Task: estimate the DFT-LDA result for substitutional calcium on the neptunium site in NpSi₂ (#15) (1 in 8) (remark: doubtful: it includes the strain energy of another functional's geometry).
Answer: substitution energy -0.70 eV

Q: What does SevenNet-0 (machine-learned potential) give for the FeRhS₄(001) surface (#14) (11.0 Å film)?
A: The surface energy is 0.50 J/m2.

Task: estimate the HSE12 result for Ti8Nb2CrSb5 (C2).
Answer: density of states within about 0.4 eV of the Fermi level 0.480 states/eV per atom

Q: What does r²SCAN give for NbCo5 (F-43m)?
A: The density of states within about 0.4 eV of the Fermi level is 1.141 states/eV per atom, the spin polarisation near the Fermi level is -61.14 % and the largest spin moment on one atom is 1.728 μB.

Q: What does rev-vdW-DF2 give for Fe substituting for Ni in VRuNiGa (I-4m2) (1 in 8) (remark: doubtful: it includes the strain energy of another functional's geometry)?
A: The substitution energy is 0.18 eV.

Q: What does HSE give for the CsCuAs(010) surface (#12) (4.1 Å film)?
A: The computed smallest direct gap is 0.507 eV.

Task: estimate the r²SCAN+D3(BJ) result for monoclinic VTe2 (C2/m).
Answer: density of states within about 0.2 eV of the Fermi level 0.562 states/eV per atom, spin polarisation near the Fermi level 55.78 % and largest spin moment on one atom 1.851 μB

Task: estimate the r²SCAN+D3(BJ)-ATM result for In substituting for Cd (site 1 of 6) in Cd2SSe (Pm) (1 in 12) (remark: doubtful: it includes the strain energy of another functional's geometry).
Answer: substitution energy 0.93 eV

Q: What does r²SCAN give for a neutral indium vacancy defect (site 1 of 5) in In₅AlNP₅ (#8) (24-atom cell) (remark: doubtful: the moment doesn't fit the electron count, so bands are partly filled on this k-mesh)?
A: The net spin moment of the cell is 2.444 μB and the largest spin moment on one atom is 0.683 μB.

Q: What does MACE-MPA-0 (machine-learned potential) give for V₃Rh₅ (#38)?
A: The formation energy is -0.37 eV/atom.

Task: estimate the WC result for the (100) surface of HfTi2N (Cmmm) (11.4 Å film).
Answer: density of states within about 0.2 eV of the Fermi level 0.777 states/eV per atom

Task: estimate the HSE result for substitutional lithium on the tantalum site in TaMoN (#129) (1 in 8).
Answer: density of states within about 0.4 eV of the Fermi level 0.241 states/eV per atom

Q: What does PBEsol+SOC give for ZrAu₂Ga (#225)?
A: The elastic constant C11 is 145.6 GPa, the elastic constant C12 is 148.3 GPa and the elastic constant C44 is 28.06 GPa.

Task: estimate the MGGAC result for Fe₂TlSe₂ (#139).
Answer: density of states within about 0.4 eV of the Fermi level 0.548 states/eV per atom, spin polarisation near the Fermi level -91.29 % and largest spin moment on one atom 3.290 μB

Q: What does PET-OMat-S (machine-learned potential) give for MoCrAs₄ (#8)?
A: The volume is 16.4 Å³/atom.

Task: estimate the HSE result for substitutional indium on the palladium site in MnP-type PdSi (#62) (1 in 16) (remark: doubtful: it includes the strain energy of another functional's geometry).
Answer: substitution energy 3.47 eV

Q: What does GGA-PBEsol give for neutral antisite indium on the copper sublattice (site 2 of 2) in Cu₆Zn₆In (#12) (26-atom cell)?
A: The density of states within about 0.4 eV of the Fermi level is 0.224 states/eV per atom.

Q: What does r²SCAN+D3(BJ) give for a sheet of W2SeTe3 (Pm) (1 layer)?
A: The formation energy is -0.13 eV/atom.

Q: What does r²SCAN give for Sr₂Sn₃O₈ (#12)?
A: The hole mass (harmonic mean over directions) is 4.770 m_e and the median energy of the optical transitions is 9.655 eV.

Task: estimate the DD-RSH-CAM result for a neutral fluorine vacancy defect (site 1 of 3) in ordered Rb₀.₈K₀.₂F (#71) (30-atom cell) (remark: doubtful: a hybrid seldom loses a moment, so this one has probably kept a false state from its start).
Answer: computed widest gap near the Fermi level 8.719 eV, computed gap between filled and empty levels 0.000 eV, net spin moment of the cell 0.000 μB and largest spin moment on one atom 0.000 μB

Q: What does GGA-PBEsol give for the AgHS(110) surface (#40) (6.5 Å film)?
A: The ionization energy is 5.42 eV.

Task: estimate the r²SCAN+D3(BJ)-ATM result for neutral antisite palladium on the aluminum sublattice (13-fold site) in Pd₅Al₆ (#12) (33-atom cell).
Answer: density of states within about 0.4 eV of the Fermi level 0.329 states/eV per atom

Task: estimate the r²SCAN result for MgHg₂S₃ (#8).
Answer: bulk modulus 59 GPa

Q: What does HSE give for sudovikovite (PtSe₂)?
A: The density of states within about 0.4 eV of the Fermi level is 0.148 states/eV per atom.

Q: What does MS-B86bl give for the ThRh₂B₂C(100) surface (#139) (7.7 Å film)?
A: The work function is 3.99 eV.

Q: What does PBEsol+D3(BJ) give for CdHgZn2Se4 (Pm) (remark: doubtful: the gap is so narrow that the bands may be inverted)?
A: The mean electron effective mass is 0.03 m_e.

Q: What does PBEsol+U+SOC give for Li₆FeCl₈ Suzuki phase?
A: The largest spin moment on one atom is 3.720 μB.

Q: What does TM give for the TiRuO₄(001) surface (#14) (9.7 Å film) (remark: doubtful: it includes the strain energy of another functional's geometry)?
A: The surface energy is 1.52 J/m2.

Task: estimate the r²SCAN result for PdGa₅ (#140) (remark: doubtful).
Answer: density of states within about 0.4 eV of the Fermi level 0.216 states/eV per atom

Task: estimate the r²SCAN result for substitutional gold on the aluminum site (site 1 of 2) in D022 TaAl₃ (#139) (1 in 27).
Answer: density of states within about 0.4 eV of the Fermi level 0.230 states/eV per atom

Task: estimate the HSE06+D3 result for an atomically thin sheet of MgI₂ (#166) (2 layers).
Answer: cleavage energy 0.14 J/m2

Task: estimate the GGA-PBEsol result for Ba₃Au₄Cu₂ (#12).
Answer: volume 26.0 Å³/atom